{"formula": "amorphous In-Ga-Zn oxide (In:Ga:Zn = 2:3:1)", "case": "Ga atom (bonded to 4 O; 3.73 Å from the defect) at an O vacancy holding one H (charge +1; as H on metal; the missing O was bonded to 1 In and 2 Ga; nearest metals Ga at 1.6 Å, In at 2.5 Å, Ga at 2.8 Å, Ga at 2.8 Å and In at 3.2 Å)", "xc": "HSE06 on r²SCAN geometries", "remark": "such values missed their lab check; a learned potential made the glass; includes a lasting rearrangement of the glass", "C_Q(⁷¹Ga) [MHz]": -7.9}